DFT results

crystal & symmetry & case & functional & ionization potential [eV] \\
\hline
Hg$_{2}$Zn$_{2}$S$_{3}$Se (010) surface & Cm & 8.0 Å thick film & PBEsol & 5.83 \\
BaZnO$_{2}$ (010) surface & Pna2$_{1}$ & 11.0 Å thick film & r2SCAN+D3(BJ) & 3.81 \\
CaMgSb$_{2}$ & - & thin (100)-oriented layer, approximately 9 Å in thickness, {100}-oriented in the parent tetragonal frame, cadmium in place of the outermost magnesium & HISS & 4.24 \\
NaAlSe$_{2}$ (010) surface & C2/c & 4.4 Å thick film & PBEsol & 5.81 \\
Cd5S3Te2 & Imm2 & (100) surface, 4.3 Å film & LDA & 5.95 \\
CdZn$_{3}$Te$_{4}$ (11$\bar{2}$0) surface & R3m & 6.5 Å thick film & PBEsol+D3 & 5.33 \\
Al$_{3}$P$_{2}$Sb (100) surface & Imm2 & 12.1 Å thick film & optB86b-vdW & 5.52 \\
CdAlSbS (11$\bar{2}$0) surface & R3m & 6.4 Å thick film & PBEsol & 5.29 \\